First-principles data

When the C–H complex (C_{Ge}–H_{i}) in germanium-I (trigonal C_3v center with net charge -1, cell parameters taken from experiment) is calculated with HSE06, the bond length C-H (at the defect, 64-site cell, one k-point) is 1.107 Å.
When a C atom (bonded to 3 H and N; one of 4 alike) of intact adsorbed SiH2(NMe2)2 on Si(100)-p(2×2) (clean, buckled dimers) (θ = 0.85 nm⁻²) is calculated with r2SCAN+rVV10 (remark: partly dissociated, with a bond stretched by over 18%), the bond length C-H is 1.09 Å, the bond length C-N is 1.48 Å and the height above the adsorbate-free surface's top heavy atom is 2.5 Å.
When a C atom (in C4H4; bonded to H and C, and to 2 W of the surface) of reacted thiophene (split into C4H4 (on W) and S (on W)) on bare W(110) surface (θ = 0.88 nm⁻²) is calculated with r2SCAN+rVV10 (remark: other products may be lower), the bond length C-H is 1.09 Å, the bond length C-C is 1.44 Å, the shortest bond length C-W (to the surface) is 2.12 Å, the longest bond length C-W (to the surface) is 2.27 Å and the height above the adsorbate-free surface's top heavy atom is 1.8 Å.
When a C atom (bonded to 3 H and Ga; one of 3 alike) of intact adsorbed GaMe3 on amorphous HfO2 with 6.7 OH per nm² (coverage 0.84 per nm²) is calculated with r2SCAN+rVV10 (remark: one small patch, and a learned potential made the glass), the bond length C-H is 1.09 Å, the bond length C-Ga is 1.98 Å and the height above the adsorbate-free surface's top heavy atom is -0.1 Å.
When a C atom (in CH3O3S; bonded to 3 H and S) of the adsorbed product of the step OH* + MeSO3H → O3SMe* + H2O on hydroxylated monoclinic ZrO2 (-111) facet with 4.5 μ-OH groups per nm² (θ = 0.75 nm⁻²) is calculated with r2SCAN+rVV10 (remark: the product may have lower forms), the bond length C-H is 1.09 Å, the bond length C-S is 1.76 Å and the height above the adsorbate-free surface's top heavy atom is 2.8 Å.
When a C atom (in C2H5Zn; bonded to 2 H, C and Zn) of the adsorbed product of the step O-H* + ZnEt2 → O-ZnEt* + C2H6 on hydroxylated alpha-phase Al2O3 (0001) with 15.3 × 10¹⁴ bridging OH groups per cm² (θ = 0.73 nm⁻²) is calculated with r2SCAN+rVV10 (remark: the product may have lower forms), the bond length C-H is 1.09 Å, the bond length C-C is 1.53 Å, the bond length C-Zn is 1.93 Å and the height above the adsorbate-free surface's top heavy atom is 3.3 Å.
When a C atom (bonded to 3 H and Si; one of 2 alike) of intact adsorbed SiMe2(NMe2)2 on bare TiN(100) (coverage 0.86 per nm²) is calculated with r2SCAN+rVV10, the bond length C-H is 1.09 Å, the bond length C-Si is 1.86 Å and the height above the adsorbate-free surface's top heavy atom is 3.2 Å.
When a C atom (bonded to 2 H, O and C) of intact adsorbed EtOH on Ru(0001) with one hcp-bound O atom per four top-layer Ru atoms (2×2 periodicity) (θ = 0.99 nm⁻²) is calculated with r2SCAN+rVV10, the bond length C-H is 1.09 Å, the bond length C-O is 1.45 Å, the bond length C-C is 1.51 Å and the height above the adsorbate-free surface's top heavy atom is 2.1 Å.
When a C atom (in C6H16HfN2; bonded to 3 H and C; one of 2 alike) of the adsorbed product of the step O-Hf(NEtMe)3* + H → O-Hf(NEtMe)2* + HNEtMe (earlier: Hf(NEtMe)4 binds at O-H and loses NEtMe as HNEtMe) on α-cristobalite SiO2(101) surface with 4.9 single silanol groups per nm² (θ = 0.61 nm⁻²) is calculated with r2SCAN+rVV10 (remark: the product may have lower forms), the bond length C-H is 1.09 Å, the bond length C-C is 1.53 Å and the height above the adsorbate-free surface's top heavy atom is 3.3 Å.
When a C atom (in C2H5; bonded to 2 H and C, and to Al and 2 Ni of the surface) of reacted GaEt3 (split into C4H10Ga (on Al and Ni) and C2H5 (on Al and Ni)) on clean NiAl(110) (θ = 1.08 nm⁻²) is calculated with r2SCAN+rVV10 (remark: other products may be lower), the bond length C-H is 1.11 Å, the bond length C-C is 1.55 Å, the bond length C-Al (to the surface) is 2.13 Å, the shortest bond length C-Ni (to the surface) is 2.35 Å, the longest bond length C-Ni (to the surface) is 2.36 Å and the height above the adsorbate-free surface's top heavy atom is 1.7 Å.
We ran r2SCAN+rVV10 on a C atom (in C6H18N3Ti; bonded to 3 H and N; one of 6 alike) of the adsorbed product of the step Ti(NMe2)4 → Ti(NMe2)3* + NMe2* on bare Cu(111) surface (θ = 1.14 nm⁻²) (remark: the product may have lower forms) and found that its bond length C-H is 1.10 Å, its bond length C-N is 1.45 Å and its height above the adsorbate-free surface's top heavy atom is 3.2 Å.
When a C atom (in C2H5S; bonded to 3 H and C) of reacted EtSH (split into C2H5S (on N and Si) and H (on Si)) on bare β-Si3N4(0001) (coverage 0.67 per nm²) is calculated with r2SCAN+rVV10 (remark: the surface is metastable, as it has a lower form; other products may be lower), the bond length C-H is 1.09 Å, the bond length C-C is 1.51 Å and the height above the adsorbate-free surface's top heavy atom is 2.4 Å.
When a C atom (bonded to H, 2 C and Ni, and to Ru of the surface; one of 2 alike) of intact adsorbed NiCp2 on clean RuAl(110) (θ = 1.00 nm⁻²) is calculated with r2SCAN+rVV10 (remark: partly dissociated, with a bond stretched by over 18%), the bond length C-H is 1.08 Å, the shortest bond length C-C is 1.45 Å, the longest bond length C-C is 1.47 Å, the bond length C-Ni is 2.26 Å, the bond length C-Ru (to the surface) is 2.32 Å and the height above the adsorbate-free surface's top heavy atom is 2.4 Å.
We ran PBEsol at r2SCAN's lattice on the C–H complex (C_{i}–H_{i}) in 4H-carborundum [P6_3mc] (4H, q = -1, C1 defect symmetry) (remark: further local modes may be missing) and found that its bond length C-H (at the defect) is 1.108 Å.
When a C atom (bonded to 2 H and C) of gaseous 2,4-dimethyl-1,3-pentadiene (Hdmpd) (free gas-phase molecule) is calculated with r2SCAN+rVV10, the bond length C-H is 1.08 Å and the bond length C-C is 1.34 Å.
We ran r2SCAN+rVV10 on a C atom (bonded to H and C, and to Si and Co of the surface; one of 2 alike) of intact adsorbed C2H2 on bare CoSi2(111), ending in a Si-Co-Si trilayer (coverage 0.91 per nm²) and found that its bond length C-H is 1.09 Å, its bond length C-C is 1.40 Å, its bond length C-Si (to the surface) is 1.87 Å, its bond length C-Co (to the surface) is 2.08 Å and its height above the adsorbate-free surface's top heavy atom is 1.3 Å.
We ran r2SCAN+rVV10 on a C atom (bonded to H and 2 C) of intact adsorbed MgCp2 on bare Rh(111) surface (θ = 1.01 nm⁻²) (remark: partly dissociated, with a bond stretched by over 18%; at best metastable, as a reacted form is lower) and found that its bond length C-H is 1.08 Å, its shortest bond length C-C is 1.38 Å, its longest bond length C-C is 1.44 Å and its height above the adsorbate-free surface's top heavy atom is 3.1 Å.
We ran r2SCAN+rVV10 on a C atom (in C6H16NSi; bonded to 3 H and C; one of 4 alike) of reacted SiH3(NiPr2) (split into C6H16NSi (on Mo) and H (on Mo)) on bare Mo(110) surface (θ = 0.89 nm⁻²) (remark: other products may be lower) and found that its bond length C-H is 1.09 Å, its bond length C-C is 1.53 Å and its height above the adsorbate-free surface's top heavy atom is 4.0 Å.
We ran r2SCAN+rVV10 on a C atom (bonded to 2 H and 2 C; C-C 1.52 Å) of intact adsorbed BuSH on bare Ir(111) (coverage 0.98 per nm²) and found that its bond length C-H is 1.10 Å and its height above the adsorbate-free surface's top heavy atom is 3.6 Å.
We ran r2SCAN+rVV10 on a C atom (bonded to H and 2 C; C-C 1.39 to 1.40 Å; one of 2 alike) of gaseous benzenethiol (PhSH) (free gas-phase molecule) and found that its bond length C-H is 1.08 Å.